Simulation summary

Within HSE06, orthorhombic Cs3FH2 (Cmcm) is found to have a volume per atom of 30.7 A^3/atom. Within r2SCAN, stannite CuInMn2Se4 is found to have a volume per atom of 24.7 A^3/atom. tetragonal Pt8Ta (I4/mmm) was studied in BEEF-vdW, where its volume per atom equals 16.0 A^3/atom. Within MACE-MPA-0 (machine-learned potential), YNb2Al4 (I4/mmm) is found to have a volume per atom of 18.6 A^3/atom. Sc4Co2PdZn (R-3m) (spins alternating (10-10) planes) was studied in PBEsol, where its volume per atom equals 16.1 A^3/atom. Within LDA, tetragonal F (elemental fluorine) (I4/mmm) is found to have a volume per atom of 9.6 A^3/atom. trigonal AlAsIn3P3 (P3m1) (-0.75% isotropic strain within the (0001) plane) was studied in r2SCAN+D4, where its volume per atom equals 24.5 A^3/atom. Ti2CoNiSi2 (R3m) (+2% biaxial strain in the (0001) plane) was studied in r2SCAN+rVV10, where its volume per atom equals 14.7 A^3/atom. tetragonal CaCoGe (P4/nmm) (at 6 GPa) was studied in HSE06, where its volume per atom equals 17.3 A^3/atom. Within PBEsol, WPd3Cu2 (P4/mmm) (+1% biaxial strain in the (001) plane) is found to have a volume per atom of 13.7 A^3/atom. trigonal AgTe2Y (P-3m1) was studied in AM05+U, where its volume per atom equals 27.4 A^3/atom. trigonal Al2AuNi (P3m1) was studied in PBEsol, where its volume per atom equals 14.7 A^3/atom.